First-principles data

With PET-OMat-S (machine-learned potential), we obtain for IrMoTaV in F-43m, #216 an incompressibility of 239 GPa. Calculations on Cu2GaInSe4 in I-4, #82 with PET-OMAD-S (machine-learned potential) yield an incompressibility of 63 GPa. With HSE06, we obtain for BiS2Ti in P-6m2, #187 an incompressibility of 76 GPa. Calculations on In2Pd in Fm-3m, #225 with HISS yield an incompressibility of 91 GPa. Calculations on BaGeTe2 in R-3m with PBEsol yield an incompressibility of 41 GPa. With PET-OMat-S (machine-learned potential), we obtain for SiZn2 in Fm-3m, #225 an incompressibility of 69 GPa. Calculations on B2GaN2P in I-4m2, #119 with PBEsol yield an incompressibility of 214 GPa. With PET-MAD-S 1.6+D3(BJ) (machine-learned potential), we obtain for Al4AsInSb4 in Cm, #8 an incompressibility of 53 GPa. Calculations on AlB7Zr4 in P-6m2, #187 with PBEsol yield an incompressibility of 218 GPa. Calculations on HfMoNb2 in Immm, #71 with PET-MAD-S 1.6 (machine-learned potential) yield an incompressibility of 138 GPa. Calculations on Au3CsTe2 in P-3m1, #164 with PBEsol yield an incompressibility of 12 GPa. With PBEsol, we obtain for Pb3MoO6 in R-3 an incompressibility of 89 GPa. Calculations on Ir2Na in Fd-3m, #227 with HISS yield an incompressibility of 175 GPa. Calculations on MgScZnNi in F-43m with HISS yield an incompressibility of 86 GPa. Calculations on CsCuSe2Zn in Cmme, #67 with PET-OMat-S (machine-learned potential) yield an incompressibility of 18 GPa. With PBEsol, we obtain for Cl6GeK2Zn in R3, #146 an incompressibility of 6 GPa. With PET-OMat-S (machine-learned potential), we obtain for Zr3Rh6Fe2Co in C2/m (remark: not the ground state) an incompressibility of 135 GPa. With PBEsol, we obtain for Ti3Ge5As in C2 an incompressibility of 128 GPa. Calculations on Na3TaSe2S2 in Fmm2 with PBEsol yield an incompressibility of 21 GPa. Calculations on diamond-cubic germanium in Fd-3m, #227 with LDA yield an incompressibility of 72 GPa. As measured, it has a bulk modulus of 76 GPa (isotropic aggregate from single-crystal data). Calculations on MgB2SiO6 in R-3 with PET-MAD-S 1.6 (machine-learned potential) yield an incompressibility of 170 GPa. Calculations on Fe3PtMn2 in Cmmm with MACE-MPA-0 (machine-learned potential) yield an incompressibility of 120 GPa. Calculations on AuTi2V in P4/mmm, #123 with SevenNet-0 (machine-learned potential) yield an incompressibility of 124 GPa. Calculations on CuZr3N4 in I4/mmm with MACE-MPA-0 (machine-learned potential) yield an incompressibility of 179 GPa. Calculations on MnPbSc in P6_3/mmc, #194 with MACE-MPA-0 (machine-learned potential) yield an incompressibility of 78 GPa. Calculations on Mo3PtGeSi3 in P4mm with PET-MAD-S 1.6 (machine-learned potential) yield an incompressibility of 202 GPa. With PET-MAD-S 1.6 (machine-learned potential), we obtain for AuCuPbSe4Zn in I-4, #82 an incompressibility of 52 GPa. Calculations on BeMgSb4Sn2 in I-42m, #121 with PET-OMat-S+D3(BJ) (machine-learned potential) yield an incompressibility of 45 GPa. With PET-OMAD-S (machine-learned potential), we obtain for In6S3Se in Pm, #6 an incompressibility of 40 GPa. Calculations on BaLiSn in P6_3/mmc, #194 with MACE-MPA-0 (machine-learned potential) yield an incompressibility of 11 GPa. Calculations on AsBO3Sr3 in P6_3/mmc, #194 with PBEsol yield an incompressibility of 59 GPa. Calculations on AuCaCu4 in F-43m, #216 with PBEsol yield an incompressibility of 115 GPa.